DFT results

GGA-PBEsol predicts that cubic perovskite SrNbO3 [Pm-3m] has a bulk elastic modulus of 189 GPa.
rigid-ion Morse (force field) gives BaCaTi2O6 [Imm2] (under uniaxial strain of -3% in the [100] direction, other dimensions fixed) (remark: doubtful) an energy difference ΔE with respect to the unstrained lattice of 11.54 meV per atom and a uniaxial stress (+ tensile, − compressive) of -10.51 GPa.